## CrRuRh2 (space group I4/mmm)
r²SCAN results
absolute value of eQV_zz/h at the ruthenium nucleus: 4.92 MHz
highest ν_NQR(Ru): 1.48 MHz
EFG Vzz (Rh): 1.51 ×10²¹ V/m²
asymmetry parameter η of the Rh EFG tensor: 0.00

## Bi(SH)S (space group Pnma)
r2SCAN+rVV10 results
absolute value of eQV_zz/h at the hydrogen nucleus: 0.140 MHz
highest ν_NQR(H): 0.106 MHz

## LaCr4C4 (space group I4/m)
r²SCAN results
absolute value of eQV_zz/h at the chromium nucleus: 6.35 MHz
highest ν_NQR(Cr): 3.38 MHz
EFG Vzz (C): 1.47 ×10²¹ V/m²
asymmetry parameter η of the C EFG tensor: 0.19

## MnPd3Cu3 (space group P63/m, no. 176)
r²SCAN results
absolute value of eQV_zz/h at the palladium nucleus: 59.7 MHz
highest ν_NQR(Pd): 17.5 MHz
EFG Vzz (Cu): -1.89 ×10²¹ V/m²
asymmetry parameter η of the Cu EFG tensor: 0.65
absolute value of eQV_zz/h at the copper nucleus: 10.0 MHz
highest ν_NQR(Cu): 5.36 MHz

## Cs3KCa2F9 (space group P-3m1, no. 164)
r²SCAN results
absolute value of eQV_zz/h at the calcium nucleus: 0.093 MHz
highest ν_NQR(Ca): 0.020 MHz

## KNa2Ag3Cl6 (space group C2/m, no. 12)
r2SCAN+rVV10 results
absolute value of eQV_zz/h at the sodium nucleus: 0.239 MHz
highest ν_NQR(Na): 0.123 MHz

## HfMnAu4 (space group C2/m)
r²SCAN results
absolute value of eQV_zz/h at the manganese nucleus: 5.94 MHz
highest ν_NQR(Mn): 1.61 MHz

## GaZrSe (space group I4/mmm)
r²SCAN results
absolute value of eQV_zz/h at the zirconium nucleus: 2.80 MHz
highest ν_NQR(Zr): 0.841 MHz
EFG Vzz (Se): -3.35 ×10²¹ V/m²
asymmetry parameter η of the Se EFG tensor: 0.00

## Rb2CrSnBr6 (space group I4/mmm)
r2SCAN+U+rVV10 results
absolute value of eQV_zz/h at the chromium nucleus: 22.8 MHz
highest ν_NQR(Cr): 11.4 MHz
EFG Vzz (Sn): 4.74 ×10²¹ V/m²
asymmetry parameter η of the Sn EFG tensor: 0.00

## Ge3Sb4O12 (space group I-43d)
r²SCAN results
absolute value of eQV_zz/h at the antimony nucleus: 482 MHz
highest ν_NQR(Sb): 145 MHz
EFG Vzz (O): 11.2 ×10²¹ V/m²
asymmetry parameter η of the O EFG tensor: 0.58
absolute value of eQV_zz/h at the oxygen nucleus: 6.92 MHz
highest ν_NQR(O): 1.96 MHz

## La2TiIr3Si4 (space group P-4m2)
r²SCAN results
absolute value of eQV_zz/h at the titanium nucleus: 13.0 MHz
highest ν_NQR(Ti): 2.79 MHz

## Sr2Y4Cu2Fe2O13 (space group C2/c, no. 15)
r2SCAN+U results
absolute value of eQV_zz/h at the copper nucleus: 77.4 MHz
highest ν_NQR(Cu): 40.1 MHz
EFG Vzz (Fe): -2.96 ×10²¹ V/m²
asymmetry parameter η of the Fe EFG tensor: 0.39